DFT results

1. spinel ZnCr2Se4: r2SCAN meta-GGA largest atomic spin magnetic moment 3.131 μB [expt.: ordered moment = 3 μB (for Cr, 4.2 K)]
2. indium gallium aluminum nitride (InGaAlN3) (P3m1), (11-20) surface, slab thickness = 8.2 Å: DFT (PBE) EA 4.4 eV
3. Zr3N4 (I-43d): DFT (PBEsol) D_calc 5.022 g/cc, mean distance to the closest neighbouring atom 2.063 Å, lattice constant a 7.583 Å, mean bond length at the Zr site for 4-fold coordination 2.063 Å [expt.: Zr3N4 (cubic (c-Zr3N4), I-43d): density = 7.15 g/cm³]
4. indium aluminum gallium oxide (InAlGa2O6) (Cm): DFT (PBE) (remark: doubtful: it includes the strain energy of another functional's geometry) enthalpy of formation -2.0 eV/atom
5. beta-cobalt metal, (110) surface, slab thickness = 4.9 Å: DFT (PBEsol) total magnetic moment per atom 1.7 μ_B/atom
6. tantalum niobium nitride (TaNbN2), (010) surface slab, roughly 12 angstroms thick, using the ordered phase's crystallographic axes: DFT-LDA electronic DOS in a window of about ±0.2 eV centered on the Fermi energy 0.429 states/eV per atom
7. Rh3Al intermetallic (P63/mmc), (0001) surface, slab thickness = 4.3 Å: r2SCAN meta-GGA work function Φ 4.8 eV
8. TlIn intermetallic (R-3m), Ag_Tl defect, site fraction 1/16: PET-OMat-S (machine-learned potential) substitutional energy 0.2 eV
9. Hf2SSe3 (P3m1), Br_S defect, site fraction 1/4: DFT (PBEsol) (remark: doubtful: it includes the strain energy of another functional's geometry) substitutional energy 0.3 eV
10. Ag2S (silver(I) sulfide) (P43212), (100) surface, slab thickness = 8.9 Å: DFT-LDA (remark: doubtful: it includes the strain energy of another functional's geometry) E_surf 0.4 J/m^2
11. titanium vanadium niobium silicide (TiV2NbSi4) (Pmm2): DFT (PBEsol) V/N 14 Å^3/atom
12. SiC (carborundum) (P63/mmc), (10-10) surface, slab thickness = 12.4 Å: DFT (PBEsol) mean distance to the closest neighbouring atom 2.000 Å, geometric slab thickness excluding atomic radii 11.33 Å, smallest interatomic separation 1.959 Å
13. Ge7Si3 (Cm), As_Si defect (site 1 of 3), site fraction 1/9: MACE-MPA-0 (machine-learned potential) substitutional energy 0.0 eV
14. tin silicide (Sn5Si3) (P-43m): DFT (PBEsol) largest normal-mode wavenumber at the simulation cell's Brillouin-zone center 319.1 cm^-1, ΔE_mix vs. Fd-3m Si and Fd-3m Sn 162.6 meV/atom
15. gallium aluminum antimonide (Ga2Al3Sb5) (Cm), (010) surface, slab thickness = 6.6 Å: HSE06@PBE computed smallest direct gap 1.020 eV
16. Ga5P2As2Sb (R3m), (11-20) surface, slab thickness = 8.1 Å: PBE+D3 valence band maximum below the vacuum level 5.0 eV
17. MgSc3 intermetallic (Imm2): DFT-LDA electronic DOS in a window of about ±0.4 eV centered on the Fermi energy 1.559 states/eV per atom
18. VS2O8 (R3), Li_i[0] defect, 33 atoms/cell: HSE06 hybrid DFT (remark: doubtful) computed widest DOS gap near the Fermi level E_F 1.175 eV
19. Al3AsP2 (P3m1), neutral Al-on-P antisite (site 2 of 2), 24-atom cell: r2SCAN meta-GGA computed widest DOS gap near the Fermi level E_F 0.281 eV, computed energy gap between occupied and unoccupied states 0.000 eV
20. Ga2Al2GeO8 (Cm), V_Al[0] defect (6-fold site), 26 atoms/cell: DFT (PBE) average outward movement of the atoms coordinating the defect site 0.203 Å, maximum displacement of a host atom from its unrelaxed position 0.298 Å
21. Al6P3SbAs2 (Pm): PBE+D3(BJ) (remark: doubtful: it includes the strain energy of another functional's geometry) energy of mixing ΔE_mix (reference states: Al2PAs and Al2PSb, both in space group Pm) 11.68 meV/atom
22. magnesium zinc oxide (MgZnO2) (Pmc21), (010) surface, slab thickness = 5.6 Å: HSE06@PBE valence band maximum below the vacuum level 6.7 eV
23. RuRh intermetallic (R-3m): revPBE electronic DOS in a window of about ±0.2 eV centered on the Fermi energy 0.990 states/eV per atom, ⟨v_F⟩ 6.243 10⁵ m/s
24. PtPdSi2 (Pmc21): DFT (PBEsol) electronic DOS in a window of about ±0.2 eV centered on the Fermi energy 0.251 states/eV per atom